First-principles data

Calculations on the (110) surface of β-TaNO [P21/c] (7.0 Å film) with LDA yield an ionisation energy of 5.57 eV.
Calculations on the (001) cubic KSbF6 surface [#225] (9.0 Å thin film) with GGA-PBEsol yield an ionisation energy of 9.73 eV.
With GGA-PBEsol, we obtain for the (11-20) hexagonal CaCuSb surface [#194] (8.8 Å thin film) an ionisation energy of 3.98 eV.
With LDA, we obtain for the (11-20) trigonal CsTlZn2Sb2 surface [#164] (4.5 Å thin film) an ionisation energy of 3.90 eV.